## Rb2LiTiCl6 in P-3m1, (10-10) surface, 18.1 Å film
hybrid DFT (HSE06) results
remark: doubtful: the cells may differ in a second way, such as a distortion that only some of them made, so their differences needn't come from the stated change
calculated band gap: 2.6 eV

## monoclinic Al7Ba3Mg2 in C2/m
DFT (PBEsol) results
density of states within about 0.4 eV of the Fermi level: 0.445 states/eV per atom

## Heusler GaMnRu2(110) slab, 8.4 Å film
DFT (PBEsol) results
remark: not the ground state
work function: 4.7 eV

## hexagonal C2GeHf4P(11-20) slab in P-6m2, 5.0 Å film
PET-OMat-S (machine-learned potential) results
surface energy: 2.2 J/m²

## monoclinic AlBrI2 in Cm, neutral vacancy on the Al sublattice (V(Al)), 36-atom cell
r2SCAN+D3(BJ) results
mean outward shift of the defect site's first shell of neighbours: -0.224 Å
largest shift of a host atom: 1.734 Å

## cubic CoRuTaZn(110) slab in F-43m, 12.7 Å film
SevenNet-0 (machine-learned potential) results
surface energy: 1.7 J/m²

## cubic Li2NaSb(110) slab in Fm-3m, 21.5 Å film
MS0 results
electron affinity: 2.6 eV

## ordered InSe0.5S0.5, neutral vacancy on the In sublattice (V(In)) (next to 1 In, 2 S and 1 Se) in a sheet, 32-atom cell, from the pure elements
hybrid DFT (HSE06) results
remark: doubtful: it includes the strain energy of another functional's geometry
defect formation energy: 3.3 eV

## tetragonal Cu2O4Y in I41/a, Zr substituting for Y (Zr(Y)), 1 in 4
HISS results
net spin moment of the cell: 5 μB
largest spin moment on one atom: 0.718 μB

## HfAlC2 in P4/mmm
DFT (PBEsol) results
density of states within about 0.4 eV of the Fermi level: 0.523 states/eV per atom

## ScSe2 in C2/m, (001) surface, 10.4 Å film
PET-OMat-S (machine-learned potential) results
surface energy: 0.3 J/m²

## monoclinic ordered Cd0.4Zn0.6S(100) slab in C2, 4.4 Å film
PBEsol+D3(BJ) results
electron affinity: 4.6 eV

## Ga4AlSb5 in Cm, neutral Sb vacancy (site 4 of 5), 30-atom cell, from the pure elements
r2SCAN+rVV10 results
remark: doubtful: it includes the strain energy of another functional's geometry
defect formation energy: 3.2 eV

## BaTa2O6 in P-31m, (10-11) surface, 10.7 Å film
DFT (r2SCAN) results
electron affinity: 2.5 eV

## cubic SnTe8Ti4 in F-43m
SevenNet-l3i5 (machine-learned potential) results
remark: without LO-TO splitting
top optical phonon: 225 cm⁻¹

## monoclinic ordered Zr0.5Ti0.5N in C2/m
DFT (PBEsol) results
calculated band gap: 0.0 eV